DFT results

DFT (PBEsol) gives the (010) surface of PbCd2SeTe2 (Cm) (11.3 Å film) a surface formation energy of 0.23 J/m².
r²SCAN+SOC gives a neutral As vacancy defect (4-fold site) in tetragonal La2Rh4AuAs3 (P-4m2, no. 115) (30-atom simulation cell, with respect to the elemental phases) (remark: doubtful: it includes the strain energy of another functional's geometry) an energy of formation of 1.91 eV.